MgCuO2 in I4mm, on the lattice of MgSnO2
functional: r2SCAN+D3(BJ)
density of states within about 0.2 eV of the Fermi energy: 0.178 states/eV per atom
avg. Fermi velocity vF: 6.530 10⁵ m/s
stiffness matrix element C11: 134.6 GPa
stiffness matrix element C12: 211.3 GPa
stiffness matrix element C13: -2.74 GPa
stiffness matrix element C33: -4.66 GPa

Mo4Co3Pt3 in P3m1
functional: EAM (force field)
lowest optical-branch frequency at the BZ center (negative for an imaginary mode): 20.72 cm⁻¹